Computed values

| Formula | Space group | Case | Method | Remark | Result | measured |
|---|---|---|---|---|---|---|
| hexagonal ordered Mg2PdSn0.5Ge0.5 | P-6m2 | - | DFT (PBEsol) | - | elastic stiffness c33 135.1 GPa; elastic stiffness c44 32.30 GPa; Voigt-Reuss-Hill Poisson ratio ν_VRH 0.296; longitudinal wave velocity of the polycrystalline aggregate 4.854 km/s; polycrystalline transverse sound velocity 2.613 km/s; elastic Debye temperature θ_D 327.6 K | - |
| triclinic ordered LiCaBr0.5Cl2.5 | P1 | - | hybrid DFT (HSE06) | - | VRH shear modulus G 11.68 GPa; modulus of elasticity (Hill average) 29.82 GPa; maximum phonon frequency at Γ (simulation cell) 287.4 1/cm; enthalpy of mixing ΔH_mix from the R3c end members LiCaCl3 and LiCaBr3 2.411 meV per atom; Voigt-Reuss-Hill Poisson ratio ν_VRH 0.277; longitudinal wave velocity of the polycrystalline aggregate 3.996 km/s | - |
| W2TiSiC4 | P3m1 | +2% biaxial strain in the (0001) plane | PET-MAD-S 1.6 (machine-learned potential) | - | strain energy per atom 6.680 meV per atom; mean in-plane stress σ_∥ (positive = tensile) 4.339 GPa | - |
| tetragonal Ta3Ti3C4N2 | P4mm | - | DFT (PBEsol) | - | lowest zone-center optical phonon frequency (negative if imaginary) 87.87 1/cm | - |
| In2C3N6 | R32 | - | hybrid DFT (HSE06) | - | bulk modulus B 97 GPa | - |
| tetragonal NiCo3Zr8 | P422 | - | DFT (PBEsol) | - | heat of formation -0.30 eV per atom | - |
| rhombohedral PbNa2GeCl6 | R3 | - | DFT (PBEsol) | - | volume 26.8 Å3/atom | - |
| orthorhombic SnInZr | Cmcm | - | DFT (r2SCAN) | - | lowest zone-center optical phonon frequency (negative if imaginary) 64.26 1/cm | - |
| tetragonal GaCdZr4 | I422 | -2% uniaxial deformation along [110] | DFT (r2SCAN) | - | volume 21.3 Å3/atom | - |
| trigonal BeCaSbH | P3m1 | - | DFT (PBEsol) | - | lowest zone-center optical phonon frequency (negative if imaginary) 156.4 1/cm; average high-frequency dielectric constant 10.62; long-wavelength refractive index n_∞ averaged over polarisation directions 3.258; birefringence (n_e − n_o) -0.316 | - |
| tetragonal Ni2VSi2 | I4/mmm | - | DFT (PBEsol) | - | heat of formation -0.45 eV per atom | - |
| tetragonal MoV7 | I4/mmm | - | PET-OMat-S (machine-learned potential) | without LO-TO splitting | top zone-centre optical mode 274 1/cm | - |
| monoclinic SnZnBa | C2/m | - | optB88-vdW | - | N(E) within ~0.2 eV of E_F 0.167 states/eV per atom | - |
| orthorhombic Sn2PtCdO6 | Cmmm | - | DFT (PBEsol) | without LO-TO splitting | top zone-centre optical mode 704 1/cm | - |
| tetragonal AuPd3 | I4/mmm | - | hybrid DFT (HSE06) | doubtful | N(E) within ~0.2 eV of E_F 1.014 states/eV per atom; ⟨v_F⟩ 3.301 10⁵ m/s | - |
| tetragonal Ag3Ti2Hf | P4/mmm | - | optB88-vdW | - | N(E) within ~0.2 eV of E_F 1.232 states/eV per atom | - |
| tetragonal SnMnAg2S4 | I-42m | - | r2SCAN+rVV10 | - | volume 19.9 Å3/atom | - |
| tetragonal VNbLu2O8 | I-4 | - | optB88-vdW | doubtful: it includes the strain energy of another functional's geometry | enthalpy of mixing ΔH_mix from the I41/a end members LuVO4 and LuNbO4 4.763 meV per atom | - |
| cubic ZrAg3NaTe4 | P-43m | - | DFT-LDA | - | direction-averaged hole mass m_h (harmonic mean) 0.479 mₑ | - |
| hexagonal Sn2Cu2Ag | P-6m2 | - | DFT (PBEsol) | without LO-TO splitting | top zone-centre optical mode 208 1/cm | - |
| trigonal InB5P4As2 | P3m1 | - | PET-OMat-S (machine-learned potential) | - | lowest zone-center optical phonon frequency (negative if imaginary) 29.91 1/cm | - |
| monoclinic In2ScYN4 | C2/m | under biaxial strain of -2.4% in the (001) plane | DFT (r2SCAN) | - | largest In–ligand distance in the first coordination shell 2.512 angstrom; strain along the (001) plane normal 2.031 % | - |
| A15 Ta3Sb | - | - | DFT (r2SCAN) | - | D_calc 15.08 g/cm³; mean nearest-neighbor separation 2.713 angstrom; lattice parameter a 5.270 angstrom; mean distance between the tantalum site and the 14 closest atoms 3.062 angstrom | a = 5.26 Å (A15) |
| cubic RuMoNb2 | Fm-3m | - | DFT (PBEsol) | - | N(E) within ~0.2 eV of E_F 0.535 states/eV per atom; ⟨v_F⟩ 3.796 10⁵ m/s | - |
| tetragonal Cs2GeCl5Br | I4mm | - | DFT (PBEsol) | - | bulk modulus B 11 GPa | - |
| tetragonal Pd2TiCa | P4/mmm | - | MACE-MPA-0 (machine-learned potential) | - | VRH shear modulus G 34.20 GPa; modulus of elasticity (Hill average) 89.41 GPa; elastic stiffness c11 111.2 GPa; elastic stiffness c12 56.98 GPa; elastic stiffness c13 54.34 GPa; elastic stiffness c33 146.0 GPa | - |
| tetragonal Ru5TaSi4 | P4/mmm | under an applied pressure of 2 GPa | hybrid DFT (HSE06) | - | volume 12.7 Å3/atom | - |
| orthorhombic FeLiCl4 | Cmmm | - | DFT-LDA | - | maximum atom-resolved spin moment 3.639 Bohr magnetons | - |
| tetragonal Sr4NBiO | I4mm | - | DFT (PBEsol) | - | heat of formation -1.17 eV per atom | - |
| triclinic CdZnMgS3 | P1 | - | DFT (r2SCAN) | - | lowest zone-center optical phonon frequency (negative if imaginary) 54.78 1/cm; average high-frequency dielectric constant 4.815; long-wavelength refractive index n_∞ averaged over polarisation directions 2.194 | - |
| orthorhombic As2GeO5 | Cmc21 | - | hybrid DFT (HSE06) | - | theoretical minimum vertical band gap 3.809 eV | - |
| tetragonal LiFe5 | P4/mmm | - | PET-OMat-S (machine-learned potential) | - | lowest zone-center optical phonon frequency (negative if imaginary) 59.25 1/cm | - |